DFT results

Q: What does GFN1-xTB (tight binding) give for Ti4WC5 (space group R-3m) (+1.2% uniaxial strain along [0001])?
A: The volume is 9.6 Å³ per atom.